Simulation summary

We ran SCAN on Sc₂Te₃ (scandium(III) telluride) (P2₁/m) (remark: doubtful) and found that its average electron effective mass is 0.63 m_0.